Computed values

crystal; space group; functional; result
Na₄Si₂₃; Pm3̄n, cubic; r2SCAN; "d_NN(Si–Si) 2.32 Å; nearest-neighbour Na–Si distance 3.25 Å"
MgCuSrF₆; C2/c, monoclinic; r²SCAN+U; "Cu quadrupolar coupling magnitude 161 MHz; highest nuclear quadrupole resonance frequency of copper 80.3 MHz; magnesium electric field gradient (V_zz) -0.53 ×10²¹ V/m²; EFG asymmetry (Mg) 0.65; Mg quadrupolar coupling magnitude 2.55 MHz; highest nuclear quadrupole resonance frequency of magnesium 0.715 MHz"
Zn₃Cu₈; C2/m, monoclinic; r2SCAN; "mean net atomic charge of Cu from Bader analysis -0.08 e; mean net atomic charge of Zn from Bader analysis 0.22 e"
C₂₂H₂₄CuN₆O₁₀; P1̄, triclinic; r²SCAN+rVV10; "first-order pressure coefficient of the electronic gap 4.1 meV/GPa; calculated bandgap volume deformation potential α_V -0.07 eV; calculated V(∂E_g^dir/∂V) 3.43 eV; B 17.5 GPa"
Al₆Zn₂Pd; Immm, orthorhombic; r2SCAN; "lightness (L*) 78; a* value -4; color parameter b* -14; CIELAB chroma 15"
BiBa₆Sb₂At₃; C2/m, monoclinic; r²SCAN+rVV10; average volume per atom 47 Å³/atom
Rb3La2BiSe6; C2/m; r²SCAN+rVV10; "nearest-neighbour Bi–Se distance 2.98 Å; nearest-neighbour La–Se distance 3.02 Å; nearest-neighbour Rb–Se distance 3.43 Å"
Ac₂CN₃Cl; Cmmm, orthorhombic; r²SCAN shifted to the HSE06 gap; "RI at 589 nm (along a) 2.18; refractive index n_b at 589 nm 2.21; refractive index for 589 nm light polarised parallel to the c-axis 2.13"